As2O3 (arsenic(III) oxide) (R3m), -3% uniaxial deformation along [1-100], cell otherwise fixed; rev-vdW-DF2 (remark: doubtful: it relaxed to a cell whose proportions differ from the given one's by over 8%); energy relative to the unstrained cell: 8.206 meV/atom; uniaxial stress, positive in tension: -4.527 GPa
Ru3RhCo6 (P3m1), uniaxial strain ε = +3% along [1-100]; SevenNet-l3i5 (machine-learned potential); energy relative to the unstrained cell: 6.974 meV/atom; uniaxial stress, positive in tension: 5.931 GPa
InAl5P2As4 (P3m1), -1.5% (0001) biaxial strain; SevenNet-0 (machine-learned potential); energy relative to the unstrained cell: 4.674 meV/atom; mean in-plane stress, positive in tension: -2.148 GPa
V3SnO8 (P2), +2.25% biaxial strain in the (100) plane, other dimensions held; MACE-MPA-0 (machine-learned potential); energy relative to the unstrained cell: 12.62 meV/atom; mean in-plane stress, positive in tension: 7.932 GPa
In5AlP5Sb (Pmm2), +2% uniaxial strain along [100], other dimensions held; DFT (r2SCAN); energy relative to the unstrained cell: 3.760 meV/atom; uniaxial stress, positive in tension: 2.295 GPa
Ni5Cu7 (P3m1), -2.4% (0001) biaxial strain; MEAM (force field); energy relative to the unstrained cell: 15.82 meV/atom; mean in-plane stress, positive in tension: -9.934 GPa
LuScTa2O8 (P2), -0.75% (100) biaxial strain; DFT (r2SCAN); energy relative to the unstrained cell: 1.063 meV/atom; mean in-plane stress, positive in tension: -1.478 GPa
Mg2ZnAs2 (Ibam), uniaxial strain ε = +3% along [001]; DFT (PBEsol); energy relative to the unstrained cell: 2.455 meV/atom; uniaxial stress, positive in tension: 1.339 GPa
HfZr2VN4 (Cm), +1.5% uniaxial deformation along [100], cell otherwise fixed; PET-OMat-S (machine-learned potential); energy relative to the unstrained cell: 3.037 meV/atom; uniaxial stress, positive in tension: 5.704 GPa
HfZr3O8 (I-42m), -0.75% (100) biaxial strain; PET-OMat-S (machine-learned potential); energy relative to the unstrained cell: 1.512 meV/atom; mean in-plane stress, positive in tension: -2.873 GPa
Ni3InSnS2 (R-3m), +1.5% (0001) biaxial strain; PET-MAD-S 1.6 (machine-learned potential); energy relative to the unstrained cell: 3.051 meV/atom; mean in-plane stress, positive in tension: 1.984 GPa
TaTiNb4Ge4 (P4/m), +1.5% (110) biaxial strain; PET-MAD-S 1.6 (machine-learned potential); energy relative to the unstrained cell: 6.641 meV/atom; mean in-plane stress, positive in tension: 4.205 GPa
AlIn2GaP3Sb (Pm), +0.8% (001) biaxial strain; DFT (r2SCAN); energy relative to the unstrained cell: 1.490 meV/atom; mean in-plane stress, positive in tension: 1.175 GPa
FePd8Cu2 (C2/m), under biaxial strain of +2% in the (001) plane, other dimensions fixed; EAM (force field); energy relative to the unstrained cell: 13.57 meV/atom; mean in-plane stress, positive in tension: 7.346 GPa
LaAg3Sb2 (P-3m1), shear strain of +1.12% between the [1-100] and [11-20] directions; SOGGA; energy relative to the unstrained cell: 0.370 meV/atom; shear stress: 0.491 GPa
Sc2PdSi2 (C2/m), +2.4% uniaxial strain along [001], other dimensions held; DFT (r2SCAN); energy relative to the unstrained cell: 6.006 meV/atom; uniaxial stress, positive in tension: 4.532 GPa
VSe (vanadium monoselenide) (Cmcm), uniaxial strain ε = -1.5% along [010]; MACE-MPA-0 (machine-learned potential) (remark: doubtful: it relaxed to a cell whose proportions differ from the given one's by over 8%); energy relative to the unstrained cell: 0.167 meV/atom; uniaxial stress, positive in tension: -0.219 GPa
K2Cd2STeSe (Cm), +0.75% (001) biaxial strain; DFT (PBEsol); energy relative to the unstrained cell: 0.230 meV/atom; mean in-plane stress, positive in tension: 0.238 GPa
Ca2Ti2SnO8 (C2/m), +3% uniaxial deformation along [001], cell otherwise fixed; DFT (PBEsol) (remark: doubtful: two programs disagree under PBEsol); energy relative to the unstrained cell: 8.753 meV/atom
Cd3Hg2ZnTe6 (P3m1), under biaxial strain of +2.4% in the (0001) plane, other dimensions fixed; Stillinger-Weber (force field); energy relative to the unstrained cell: 12.05 meV/atom; mean in-plane stress, positive in tension: 2.345 GPa
Ba2ScNbO6 (Amm2), -1.5% (010) biaxial strain; PET-OMat-S (machine-learned potential); energy relative to the unstrained cell: 5.415 meV/atom; mean in-plane stress, positive in tension: -4.034 GPa
La2Cu2PbSn (P-6m2), +0.8% (0001) biaxial strain; PET-OMAD-S (machine-learned potential) (remark: doubtful: it relaxed to a cell whose proportions differ from the given one's by over 8%); energy relative to the unstrained cell: 1.208 meV/atom; mean in-plane stress, positive in tension: 1.028 GPa
RbCdInI4Br2 (C2), -0.75% (001) biaxial strain; PET-MAD-S 1.6 (machine-learned potential); energy relative to the unstrained cell: 0.410 meV/atom; mean in-plane stress, positive in tension: -0.206 GPa
Ga2Sc3N5 (C2/m), +3% biaxial strain in the (010) plane; PET-OMat-S (machine-learned potential); energy relative to the unstrained cell: 20.46 meV/atom; mean in-plane stress, positive in tension: 9.268 GPa
Ca2N2Br (C2/c), +1% (010) biaxial strain; DFT (r2SCAN); energy relative to the unstrained cell: 1.005 meV/atom; mean in-plane stress, positive in tension: 0.994 GPa
L12 TiCo3, uniaxial strain ε = +2.4% along [111]; DFT (LDA) (remark: doubtful); energy relative to the unstrained cell: 7.962 meV/atom; uniaxial stress, positive in tension: 9.933 GPa
hexagonal-diamond germanium (P63/mmc), +3% (11-20) biaxial strain; GFN1-xTB (tight binding); energy relative to the unstrained cell: 17.17 meV/atom; mean in-plane stress, positive in tension: 3.638 GPa
Hf3PbO (Cmcm), -3% biaxial strain in the (010) plane; PET-OMAD-S (machine-learned potential); energy relative to the unstrained cell: 21.45 meV/atom; mean in-plane stress, positive in tension: -5.697 GPa
3R graphite (carbon), uniaxial strain ε = -0.75% along [11-20]; optB88-vdW; energy relative to the unstrained cell: 1.556 meV/atom; uniaxial stress, positive in tension: -7.706 GPa
BaCa3Rh6Cu2 (R3m), uniaxial strain ε = -1.2% along [0001]; MACE-MPA-0 (machine-learned potential); energy relative to the unstrained cell: 1.056 meV/atom; uniaxial stress, positive in tension: -1.523 GPa
CoNb6 (I4/mmm), uniaxial strain ε = +0.75% along [001]; PET-MAD-S 1.6 (machine-learned potential); energy relative to the unstrained cell: 0.401 meV/atom; uniaxial stress, positive in tension: 1.066 GPa
SiSn (I-4), under biaxial strain of +1.6% in the (001) plane, other dimensions fixed; BEEF-vdW; energy relative to the unstrained cell: 5.339 meV/atom; mean in-plane stress, positive in tension: 1.865 GPa